Crystal; Symmetry; Method; Ratio of absorption cross-section to particle volume for a small sphere suspended in water at wavelengths of 400 to 700 nm [μm²/μm³]; Ratio of absorption cross-section to particle volume for a small sphere suspended in water at wavelengths of 700 to 1350 nm [μm²/μm³]
Co3Ti2Zn; P4/mmm, no. 123; DFT-r2SCAN; 8.6; 3.9
Hf2PdSi2; Immm; DFT-r2SCAN; 15; 6.6
Ti6CTe; R-3m; DFT-r2SCAN; 14; 4.4
Al4IrNiSc2; Amm2, no. 38; DFT-r2SCAN; 18; 5.3
Ni2Rh; Cmcm; DFT-r2SCAN; 11; 2.9
Al12Y4Zn; Im-3m, no. 229; DFT-r2SCAN; 10; 3.8
CaInNi; Pnma, no. 62; DFT-r2SCAN; 22; 5.7
Au4LaMgZn2; R-3m, no. 166; DFT-r2SCAN; 18; 3.3
In3IrSn; C2/m, no. 12; DFT-r2SCAN; 15; 4.4
Al2Ir3Mg; Cmmm, no. 65; DFT-r2SCAN; 17; 9.6
AlPt4Sc2Sn; Amm2, no. 38; DFT-r2SCAN; 15; 5.1
AlAu4; I4/m, no. 87; DFT-r2SCAN; 25; 2.3
Ta2FePd; P4/mmm; DFT-r2SCAN; 14; 3.7
Al4ZnZr5; P4/mmm, no. 123; DFT-r2SCAN; 15; 6.7
PbYZr2; Cmcm, no. 63; DFT-r2SCAN; 15; 4.8
CNbTe2V; P3m1, no. 156; r2SCAN+rVV10; 10; 4.7